Calculations on TaWS$_3$Te (P3m1, No. 156) (+3% uniaxial strain along [1-100], other dimensions held) with r2SCAN+D3(BJ) yield a minimum optical phonon frequency ω$_{min}$ at the Γ point (imaginary modes negative) of 21.50 1/cm.